DFT results

water-induced Si–N bond scission in aqueous SiF3-N(CH3)2 (a molecular model of SiCN), 3 further explicit waters, in pure water, associative path by PBE0-D3(BJ)/SMD//B3LYP-D4 (remark: this method missed its lab check; in ωB97M-V/SMD it lies below a neighboring minimum, so is no barrier from that side) → Gibbs free energy of TS3 (2 H transfers) relative to the separated reactants at 25 °C 19.2 kJ/mol
Si-Si bond breaking by HF in the presence of H3O⁺ in water for silicon modeled as a SiH(OH)2-SiH3 cluster, 3 further explicit waters, etchant at 1 mol/L, its parts already together, associative path by LC-ωPBE-D3(BJ)/SMD//B3LYP-D4 (remark: this method missed its lab check; in ωB97M-V/SMD it lies below a neighboring minimum, so is no barrier from that side) → Gibbs free energy of TS3 (3 H transfers) relative to the separated reactants at 25 °C 88.3 kJ/mol